Calculated properties

LC-ωPBE-D3(BJ)/SMD//B3LYP-D4 run on wet-etch reaction in which aqueous F⁻ breaks the Si-Si bond of silicon modeled as a Si(SiH3)(OH)F-SiH3 cluster, 1 M etchant, 3 more waters treated explicitly, associative channel, distinct from the lowest-lying path found (remark: this method missed its lab check) finished: Gibbs energy barrier at 25 °C (largest rise from the reactants or any minimum reached first) = 68.5 kJ/mol
PBE0-D3(BJ)/SMD//B3LYP-D4 run on water-induced rupture of the Si–Si bond in the model SiGe cluster SiH(GeH3)2-SiH3 in aqueous medium, pure water, 3 explicit water molecules added, direct reaction, no adduct formed (remark: this method missed its lab check) finished: Gibbs energy barrier at 25 °C (largest rise from the reactants or any minimum reached first) = 144.0 kJ/mol, log10 of the Eyring rate per bond in s⁻¹ (25 °C, in pure water) = -12.4
r2SCAN-D4/SMD//B3LYP-D4 run on reaction in which H2PO4⁻ helps water split the Si–N bond of the silicon nitride model fragment Si(OH)3-NHSiH3 in an aqueous medium, 1 M etchant, 3 more waters treated explicitly, associative channel, distinct from the lowest-lying path found (remark: this method missed its lab check; ωB97M-V's Si-N barriers are far below those from measured etch rates) finished: Gibbs energy barrier at 25 °C (largest rise from the reactants or any minimum reached first) = 53.0 kJ/mol
LC-ωPBE-D3(BJ)/SMD//B3LYP-D4 run on wet-chemical scission of the gallium silicate model compound Si(OH)3–OGa(OH)2(H2O) at its Si–O linkage by F⁻ in aqueous medium, with 3 extra explicit water molecules and 1 M etchant, via an associative route (remark: this method missed its lab check; a lower path may exist; the metal has fewer neighbors than in many solids, so may react far more easily than its film; the metal may hold too few waters; forms with a further bridge, which can be much lower, were left out) finished: Gibbs energy barrier at 25 °C (largest rise from the reactants or any minimum reached first) = 72.0 kJ/mol, log10 of the Eyring rate per bond in s⁻¹ (25 °C, 1 mol/L of etchant) = 0.2
r2SCAN-D4/SMD//B3LYP-D4 run on H3PO4-facilitated water attack on cluster-modeled SiCN (Si(CH3)(NH2)2-NHSiH3) with Si-N bond rupture in an aqueous medium, 1 M etchant, 3 more waters treated explicitly, associative channel, distinct from the lowest-lying path found (remark: this method missed its lab check; ωB97M-V's Si-N barriers are far below those from measured etch rates) finished: Gibbs energy barrier at 25 °C (largest rise from the reactants or any minimum reached first) = 43.4 kJ/mol
ωB97M-V/C-PCM//B3LYP-D4 run on attack of aqueous OH⁻ on the SiGe cluster model SiH2(OH)-Si(SiH3)(GeH3)2 with cleavage of the Si–Si bond, direct mechanism with no adduct intermediate, 3 additional explicit waters, etchant concentration 1 mol/L (remark: this method missed its lab check) finished: Gibbs energy barrier at 25 °C (largest rise from the reactants or any minimum reached first) = 63.5 kJ/mol, log10 of the Eyring rate per bond in s⁻¹ (25 °C, 1 mol/L of etchant) = 1.7
PBE0-D3(BJ)/SMD//B3LYP-D4 run on cleavage of the Si–O bond in Si(CH3)(OH)2-OH, a molecular model of low-k organosilicate glass, by the F⁻ ion in water, with 3 extra explicit water molecules and 1 M etchant, via an associative route (remark: this method missed its lab check) finished: Gibbs energy barrier at 25 °C (largest rise from the reactants or any minimum reached first) = 84.5 kJ/mol, log10 of the Eyring rate per bond in s⁻¹ (25 °C, 1 mol/L of etchant) = -2.0
r2SCAN-D4/SMD//B3LYP-D4 run on Si-O hydrolysis step in acidic wet etching of SiO2 (modeled by the Si(OH)3-OSi(OH)3 cluster) with aqueous H3O⁺, 1 M etchant, 3 more waters treated explicitly, associative channel, distinct from the lowest-lying path found (remark: this method missed its lab check; probably too high, as the hydronium must stay beside the bond) finished: Gibbs energy barrier at 25 °C (largest rise from the reactants or any minimum reached first) = 83.1 kJ/mol
ωB97M-V/SMD//B3LYP-D4 run on aqueous cleavage of the Hf-N bond of Hf(NH2)3-NHHf(NH2)3 (a cluster model of a nitrogen-rich nitride of Hf) by F⁻, 1 M etchant, 3 more waters treated explicitly, bond from the metal to the incoming group forms first (remark: this method missed its lab check; the metal has fewer neighbors than in many solids, so may react far more easily than its film; the metal may hold too few waters; ωB97M-V's barriers on metals are below measured ones; forms with a further bridge, which can be much lower, were left out) finished: Gibbs energy barrier at 25 °C (largest rise from the reactants or any minimum reached first) = 35.1 kJ/mol, log10 of the Eyring rate per bond in s⁻¹ (25 °C, 1 mol/L of etchant) = 6.6
ωB97M-V/C-PCM//B3LYP-D4 run on cleavage of the Si–C bond in SiF3-CH3, a molecular model of low-k organosilicate glass, by the F⁻ ion in water, no further explicit waters, etchant at 1 mol/L, associative path (remark: this method missed its lab check; rough, as its top isn't a saddle; B3LYP-D4 and ωB97M-V disagree, so the saddle may be misplaced; with so few waters the separated reactants lie too high, so the etchant seems too reactive) finished: Gibbs energy barrier at 25 °C (largest rise from the reactants or any minimum reached first) = 247.1 kJ/mol, log10 of the Eyring rate per bond in s⁻¹ (25 °C, 1 mol/L of etchant) = -30.5
ωB97M-V/C-PCM//B3LYP-D4 run on the aqueous cleavage of the Ge-Ge bond of GeH2(GeH3)-GeH3 (a cluster model of germanium) by water (helped by HF), 3 further explicit waters, etchant at 1 mol/L, direct path with no adduct (remark: this method missed its lab check; ωB97M-V's barriers for Ge and SiGe are far above those from measured etch rates) finished: Gibbs energy barrier at 25 °C (largest rise from the reactants or any minimum reached first) = 182.4 kJ/mol, log10 of the Eyring rate per bond in s⁻¹ (25 °C, 1 mol/L of etchant) = -19.2
ωB97M-V/SMD//B3LYP-D4 run on the aqueous cleavage of the Al-O bond of Al(OH)2(H2O)-OAl(OH)2(H2O) (a cluster model of Al2O3) by acid hydrolysis with H3O⁺, 3 further explicit waters, etchant at 1 mol/L, hydrolysis (remark: this method missed its lab check; the metal has fewer neighbors than in many solids, so may react far more easily than its film; the metal may hold too few waters; ωB97M-V's barriers on metals are below measured ones; forms with a further bridge, which can be much lower, were left out) finished: Gibbs energy barrier at 25 °C (largest rise from the reactants or any minimum reached first) = 54.9 kJ/mol, log10 of the Eyring rate per bond in s⁻¹ (25 °C, 1 mol/L of etchant) = 3.2
ωB97M-V/SMD//B3LYP-D4 run on SiF3–OSi(OSiH3)3 + H2O (aqueous Si–O cleavage, SiO2 cluster model), 3 additional explicit water molecules, pure water, associative mechanism (remark: this method missed its lab check) finished: Gibbs energy barrier at 25 °C (largest rise from the reactants or any minimum reached first) = 33.7 kJ/mol, log10 of the Eyring rate per bond in s⁻¹ (25 °C, in pure water) = 6.9
PBE0-D3(BJ)/SMD//B3LYP-D4 run on aq. HO2⁻ oxidation of SiF3-GeH3 (Si-Ge bond, cluster model for SiGe), microsolvated by 3 additional H2O, etchant at 1 M, multistep oxidative route, not the lowest identified (remark: this method missed its lab check; rough, as a constrained structure stands in for a saddle; ωB97M-V's barriers for Ge and SiGe are far above those from measured etch rates) finished: Gibbs energy barrier at 25 °C (largest rise from the reactants or any minimum reached first) = 40.5 kJ/mol
DLPNO-CCSD(T)/CBS//B3LYP-D4 plus ωB97M-V/SMD solvation run on cleavage of the Si–C bond in Si(OH)2F-CH3, a molecular model of low-k organosilicate glass, by the F⁻ ion in water, with 3 extra explicit water molecules and 1 M etchant, via an associative route (remark: this method missed its lab check) finished: Gibbs energy barrier at 25 °C (largest rise from the reactants or any minimum reached first) = 176.7 kJ/mol, log10 of the Eyring rate per bond in s⁻¹ (25 °C, 1 mol/L of etchant) = -18.2
DLPNO-CCSD(T)/CBS//B3LYP-D4 plus ωB97M-V/SMD solvation run on GeHF2–SiH3 + H2O (aqueous Ge–Si cleavage, SiGe cluster model), 3 additional explicit water molecules, pure water, associative mechanism (remark: this method missed its lab check; ωB97M-V's barriers for Ge and SiGe are far above those from measured etch rates) finished: Gibbs energy barrier at 25 °C (largest rise from the reactants or any minimum reached first) = 178.1 kJ/mol, log10 of the Eyring rate per bond in s⁻¹ (25 °C, in pure water) = -18.4
PBE0-D3(BJ)/SMD//B3LYP-D4 run on the aqueous cleavage of the Si-O bond of Si(CH=CH2)(OH)2-OSiH3 (a cluster model of a low-k film or a silane's monolayer) by H3PO4, 3 further explicit waters, etchant at 1 mol/L, associative path (remark: this method missed its lab check) finished: Gibbs energy barrier at 25 °C (largest rise from the reactants or any minimum reached first) = 78.8 kJ/mol, log10 of the Eyring rate per bond in s⁻¹ (25 °C, 1 mol/L of etchant) = -1.0
PBE0-D3(BJ)/SMD//B3LYP-D4 run on the aqueous cleavage of the Si-O bond of Si(OH)3-OB(OH)2 (a cluster model of borosilicate glass) by F⁻, 3 further explicit waters, etchant at 1 mol/L, associative path (remark: this method missed its lab check) finished: Gibbs energy barrier at 25 °C (largest rise from the reactants or any minimum reached first) = 47.4 kJ/mol, log10 of the Eyring rate per bond in s⁻¹ (25 °C, 1 mol/L of etchant) = 4.5
r2SCAN-D4/SMD//B3LYP-D4 run on aqueous cleavage of the Si-O bond of SiH2(SiH3)-OH (a cluster model of silicon) by F⁻, with 3 extra explicit water molecules and 1 M etchant, via an associative route (remark: this method missed its lab check; rough, as its top isn't a saddle) finished: Gibbs energy barrier at 25 °C (largest rise from the reactants or any minimum reached first) = 77.1 kJ/mol, log10 of the Eyring rate per bond in s⁻¹ (25 °C, 1 mol/L of etchant) = -0.7
LC-ωPBE-D3(BJ)/SMD//B3LYP-D4 run on aqueous cleavage of the Si-O bond of Si(OH)2(O⁻)-OSiH3 (a cluster model of SiO2 in an alkali) by acid hydrolysis with H3O⁺, with 3 extra explicit water molecules and 1 M etchant, via an associative route (remark: this method missed its lab check) finished: Gibbs energy barrier at 25 °C (largest rise from the reactants or any minimum reached first) = 70.9 kJ/mol, log10 of the Eyring rate per bond in s⁻¹ (25 °C, 1 mol/L of etchant) = 0.4
ωB97M-V/SMD//B3LYP-D4 run on Si–O bond cleavage in SiH3–OSiH3 (HSQ cluster model) by OH⁻ in aqueous solution, with 3 extra explicit water molecules and 1 M etchant, via an associative route (remark: this method missed its lab check; rough, as its top isn't a saddle) finished: Gibbs energy barrier at 25 °C (largest rise from the reactants or any minimum reached first) = 37.3 kJ/mol, log10 of the Eyring rate per bond in s⁻¹ (25 °C, 1 mol/L of etchant) = 6.3
ωB97M-V/C-PCM//B3LYP-D4 run on B-O bond-breaking reaction in wet etching of borosilicate glass (modeled as a B(OH)2-OSi(OH)3 cluster) by aqueous H2PO4⁻, with 3 extra explicit water molecules and 1 M etchant, via an associative route (remark: this method missed its lab check) finished: Gibbs energy barrier at 25 °C (largest rise from the reactants or any minimum reached first) = 43.5 kJ/mol, log10 of the Eyring rate per bond in s⁻¹ (25 °C, 1 mol/L of etchant) = 5.2
DLPNO-CCSD(T)/CBS//B3LYP-D4 plus ωB97M-V/SMD solvation run on the aqueous oxidation of the Si-Si bond of SiH2(SiH3)-SiH3 (a cluster model of silicon) by H2O2, 3 further explicit waters, etchant at 1 mol/L, a second alternative to the lowest path found, one-step oxidation (remark: this method missed its lab check) finished: Gibbs energy barrier at 25 °C (largest rise from the reactants or any minimum reached first) = 143.4 kJ/mol
r2SCAN-D4/SMD//B3LYP-D4 run on aqueous cleavage of the Si-O bond of SiH(OSiH3)2-OSiH3 (a cluster model of hydrogen silsesquioxane) by acid hydrolysis with H3O⁺, 1 M etchant, 3 more waters treated explicitly, associative channel, distinct from the lowest-lying path found (remark: this method missed its lab check; probably too high, as the hydronium must stay beside the bond) finished: Gibbs energy barrier at 25 °C (largest rise from the reactants or any minimum reached first) = 87.5 kJ/mol